DFT results

bare β-Si3N4(0001), O atom (bonded to C, and to Si of the surface) of intact adsorbed acetic acid, coverage 0.67 per nm² by r²SCAN+rVV10 (remark: the surface is metastable, as it has a lower form; at best metastable, as a reacted form is lower) → O–C bond length 1.39 Å, adsorbate–surface O–Si bond length 1.65 Å, vertical position with respect to the top non-H surface atom prior to adsorption 0.9 Å
gas-phase dissociative electron attachment e⁻ + Si(NMe2)2(OH) → Si(NMe2)2 + OH⁻ by B2GP-PLYP-D3(BJ)//ωB97X-D3(BJ) (remark: not checked against measurements) → thermodynamic threshold energy at 0 K 1.72 eV
a-InGaO (In:Ga = 3:1), O atom (bonded to 3 In; 2.57 Å from the defect) at interstitial H (charge -1; as H on metal; nearest metals In at 1.9 Å, In at 2.0 Å, Ga at 3.0 Å, In at 3.1 Å and In at 3.4 Å) by r²SCAN (remark: such values missed their lab check; a learned potential made the glass; usually not the lowest form at this charge; includes a lasting rearrangement of the glass) → ¹⁷O quadrupole coupling constant (C_Q) 4.75 MHz, asymmetry ηQ of the quadrupole coupling tensor 0.85
wurtzite GaN [P6₃mc], substitutional Nb on the Ga site (Nb(Ga)), atoms exchanged with reservoirs of the pure elements by rev-vdW-DF2 with HSE06 band edges (remark: not checked against measurements) → ΔHf (EF = E_VBM + Eg/2) -0.18 eV, most stable charge state with the Fermi level at midgap 2 e